## subsurface P interstitial in Mo(111), 1.9 P atoms/nm², most stable site 2.15 to 4.3 Å deep
rev-vdW-DF2 results
remark: run without spin, though it may be magnetic; metastable, as a structure with a displaced host atom lies over 1 eV lower
Δr_max (host atoms): 0.85 Å
elastic energy of the host crystal: 3.92 eV

## wz-AlN:Zn,Ti with 16.7% Zn and 16.7% Ti as percentages of all cation sites, (0001) film at -3% biaxial strain, one quasi-random Al32Zn8Ti8N48 cell, lowest unconstrained path found for polarization reversal in 48 formula units
DFT-PBEsol results
remark: not checked against measurements
barrier height for polarization switching: 86.2 meV per formula unit